Simulation summary

(11-20) InGa<sub>4</sub>PAs<sub>4</sub> surface (R3m), thickness t = 8.1 Å; hybrid DFT (HSE06); average nearest-neighbor distance 2.430 Å; slab thickness between the outermost nuclei 7.148 Å; min. internuclear distance 2.327 Å
Sc6Sn2O, (0001) film, about 10 Å thick (on the ordered crystal's own axes), with Al for the outermost Sc; DFT-PBEsol; average nearest-neighbor distance 2.452 Å; separation of the outermost nuclei along the surface normal 7.919 Å; separation between a replacement atom and the closest atom in the rest of the thin film 2.644 Å
HfNi<sub>3</sub>Ge<sub>2</sub> (hafnium nickel germanide) (P6<sub>3</sub>/mmc), (10-10) surface plane, thickness t = 10.5 Å; DFT (r2SCAN); average nearest-neighbor distance 2.429 Å; slab thickness between the outermost nuclei 9.294 Å; min. internuclear distance 2.310 Å
BaRh<sub>2</sub>GaAs (barium rhodium gallium arsenide) (I4mm), (100) surface plane, thickness t = 4.2 Å; DFT (r2SCAN); average nearest-neighbor distance 2.565 Å; slab thickness between the outermost nuclei 4.226 Å; min. internuclear distance 2.357 Å